Computed values

formula  space group  lab value  theory  remark  top zone-centre optical mode [cm⁻¹]
CsErO2  I-42d  -  PBE0  without LO-TO splitting  708
K$_2$CdGeSe$_4$  I-42m  -  r2SCANh  without LO-TO splitting  279
Li5Nb5WO18  P1  -  r2SCANh  without LO-TO splitting  876
beta-GeTe  -  GeTe (rhombohedral, R3m): highest zone-centre phonon 123 cm⁻¹ (A1 mode, Raman)  HSEsol  without LO-TO splitting  -118
GeSi$_2$O$_6$  C2  -  DFT-r2SCAN  without LO-TO splitting  1218
Hf$_2$O(SO$_4$)$_3$  R-3c  -  DFT-r2SCAN  without LO-TO splitting  1244
Ga3Al2As5  C2  -  HSEsol  without LO-TO splitting  365
Bi$_2$Ge$_2$O$_7$  Fd-3m  -  DFT-HSE06  without LO-TO splitting  706
SrAl$_2$O(BO$_3$)$_2$  P312  -  DFT-r2SCAN  without LO-TO splitting  1289
TlAu$_2$ScCl$_6$  C2/m  -  HSEsol  without LO-TO splitting  339
Hf3Ti7O20  P2/c  -  DFT-HSE06  without LO-TO splitting  870
Sn$_2$P$_2$S$_6$  Cmc2$_1$  -  HSEsol  without LO-TO splitting  621